Q: What does r2SCAN give for MnCo in P4/nmm, No. 129?
A: The density is 7.68 g/cm^3, the energy relative to competing phases is 63 meV/atom, the cohesive energy is 4.09 eV atom⁻¹ and the electronic density of states at the Fermi level N(E_F) is 0.49 per eV per atom.

Task: estimate the r2SCAN result for AlTi3N4 in Pm-3m, No. 221.
Answer: computed energy band gap 0.00 eV

Task: estimate the r2SCAN result for the (111) surface plane of Tb2PtZn in Fm-3m, No. 225.
Answer: E_surf 1.20 J/m2

Task: estimate the r2SCAN result for the (100) surface plane of La6MgCo2 in Immm, No. 71 (non-spin-polarized).
Answer: electron work function 2.78 eV

Task: estimate the r²SCAN+rVV10 result for Ba2PbB6O12 in R-3c.
Answer: rigidity modulus 16 GPa and Young modulus 44 GPa

Q: What does the study of a defect (r²SCAN+rVV10, against HSE06's band edges) give for the point defect Ge_S in HgCd2S3 in Cc, No. 9?
A: The defect formation energy for a midgap Fermi level, minimized over the allowed atomic chemical potentials is 2.46 eV.

Task: estimate the r2SCAN result for the (110) surface plane of Ba2ZrSnO6 in Fm-3m, No. 225.
Answer: E_surf 1.40 J/m2

Q: What does HSE06 give for MgTi2O2(PO4)2 in P21/c, No. 14?
A: The net magnetic moment μ is 0.00 μ_B/atom.